Computed values

rhombohedral Al₂Se₃ (space group R-3c, no. 167) by PET-OMat-S (machine-learned potential) => energy of formation -0.76 eV/atom; vs observed: Al2Se3 (phase not stated): formation enthalpy -135 kcal/mol (298 K)
tetragonal Ga₂AlBSb₄ (space group P-42m, no. 111) by PBEsol => energy of formation 0.10 eV/atom
monoclinic Fr₆H₂BrCl₃ (space group Cm, no. 8) by PBEsol => energy of formation -1.29 eV/atom
tetragonal RbCuSe (space group I4/mmm, no. 139) by LDA (remark: doubtful: it includes the strain energy of another functional's geometry) => energy of formation -0.55 eV/atom
rhombohedral Rb₂AuBr (space group R-3m, no. 166) by SevenNet-l3i5 (machine-learned potential) => energy of formation -1.06 eV/atom
monoclinic CdGa₂Te₂Se₂ (space group C2, no. 5) by r2SCAN => energy of formation -0.60 eV/atom
rhombohedral SrCaS₂O₈ (space group R-3, no. 148) by r2SCAN => energy of formation -2.37 eV/atom
tetragonal Mg₂PbSe₄ (space group I-42m, no. 121) by LDA => energy of formation -0.67 eV/atom